* a-InGaZnO4 model prepared by cooling at 3 K/ps, O atom (bonded to 2 In and 2 Zn at 1.86 to 2.22 Å), quenched, defect-free, sample ID 2: LAK on r²SCAN geometries (remark: such values missed their lab check; a learned potential made the glass) quadrupole coupling C_Q of ¹⁷O -2.25 MHz